Mn2 O7 P2 in P2<sub>1</sub>/c, monoclinic by r2SCAN+U -> electrons per atom (filled shells, Mn 3d) 5.2, band centre from the valence band top (filled shells, Mn 3d) -2.27 eV, electrons per atom (filled shells, P 3p) 0.9, band centre from the valence band top (filled shells, P 3p) -6.45 eV, electrons per atom (filled shells, O 2p) 4.9, band centre from the valence band top (filled shells, O 2p) -4.32 eV
Aurivillius-phase SrBi<sub>2</sub>Ta<sub>2</sub>O<sub>9</sub> in Cmc2<sub>1</sub>, orthorhombic by r²SCAN -> electrons per atom (filled shells, O 2p) 5.0, band centre from the valence band top (filled shells, O 2p) -2.26 eV
C<sub>12</sub>H<sub>12</sub>Br<sub>2</sub>CdN<sub>2</sub> in C2/c, monoclinic by r2SCAN+rVV10 -> electrons per atom (filled shells, N 2p) 3.5, band centre from the valence band top (filled shells, N 2p) -4.01 eV, electrons per atom (filled shells, H 1s) 0.7, band centre from the valence band top (filled shells, H 1s) -5.22 eV, electrons per atom (filled shells, Cd 4d) 10, band centre from the valence band top (filled shells, Cd 4d) -6.52 eV
Bi1 C2 In1 Zr4 in P-6m2, hexagonal by r²SCAN -> electrons per atom (filled shells, C 2p) 3.3, band centre from the Fermi level (filled shells, C 2p) -3.43 eV, electrons per atom (filled shells, Bi 6s) 1.7, band centre from the Fermi level (filled shells, Bi 6s) -11.75 eV, electrons per atom (filled shells, Bi 6p) 3.4, band centre from the Fermi level (filled shells, Bi 6p) -3.64 eV
Fe1 La6 Pd2 in P2<sub>1</sub>/c, monoclinic by r²SCAN -> electrons per atom (filled shells, La 5d) 2.2, band centre from the Fermi level (filled shells, La 5d) -1.49 eV, electrons per atom (filled shells, La 4f) 0.2, band centre from the Fermi level (filled shells, La 4f) -1.47 eV, electrons per atom (filled shells, Fe 3d) 7.0, band centre from the Fermi level (filled shells, Fe 3d) -1.52 eV
Ag1 Co6 La12 in Im-3, cubic by r²SCAN -> electrons per atom (filled shells, Ag 4d) 9.8, band centre from the Fermi level (filled shells, Ag 4d) -4.54 eV
Ce2 Co4 Ge1 P3 in P-4m2, tetragonal by r²SCAN -> electrons per atom (filled shells, Ce 5d) 2.6, electrons per atom (filled shells, Ce 4f) 1.1, band centre from the Fermi level (filled shells, Ce 4f) -0.81 eV, electrons per atom (filled shells, Co 3d) 7.9, band centre from the Fermi level (filled shells, Co 3d) -1.87 eV, electrons per atom (filled shells, Ge 4s) 1.3
Ca<sub>3</sub>(SO<sub>4</sub>)<sub>3</sub>·2H<sub>2</sub>O in C2, monoclinic by r²SCAN -> electrons per atom (filled shells, H 1s) 0.4, band centre from the valence band top (filled shells, H 1s) -6.15 eV, electrons per atom (filled shells, S 3p) 1.2, band centre from the valence band top (filled shells, S 3p) -5.94 eV, electrons per atom (filled shells, O 2p) 5.0, band centre from the valence band top (filled shells, O 2p) -2.70 eV
Cl6 Ga4 H1 in Pmn2<sub>1</sub>, orthorhombic by r2SCAN+rVV10 -> electrons per atom (filled shells, Ga 4s) 1.5, band centre from the valence band top (filled shells, Ga 4s) -3.50 eV, electrons per atom (filled shells, Ga 4p) 1.2, electrons per atom (filled shells, H 1s) 1.1, band centre from the valence band top (filled shells, H 1s) -3.46 eV, electrons per atom (filled shells, Cl 3p) 5.4
Br5 Cs2 Li1 Sr1 in Cmc2<sub>1</sub>, orthorhombic by r2SCAN+rVV10 -> electrons per atom (filled shells, Cs 5p) 6.0, band centre from the valence band top (filled shells, Cs 5p) -6.29 eV, electrons per atom (filled shells, Br 4p) 5.8, band centre from the valence band top (filled shells, Br 4p) -0.96 eV
CaLa2Cu2Al7 in R-3m by r²SCAN -> electrons per atom (filled shells, La 5d) 2.5, band centre from the Fermi level (filled shells, La 5d) -2.00 eV, electrons per atom (filled shells, La 4f) 0.2, band centre from the Fermi level (filled shells, La 4f) -1.28 eV, electrons per atom (filled shells, Cu 3d) 9.7, band centre from the Fermi level (filled shells, Cu 3d) -3.57 eV
Ca1 Cl6 Mn1 Tl2 in R-3, rhombohedral by r2SCAN+U+rVV10 -> electrons per atom (filled shells, Tl 6s) 2.0, band centre from the valence band top (filled shells, Tl 6s) -2.97 eV, electrons per atom (filled shells, Tl 6p) 0.7, electrons per atom (filled shells, Mn 3d) 5.2, band centre from the valence band top (filled shells, Mn 3d) -2.41 eV, electrons per atom (filled shells, Cl 3p) 5.6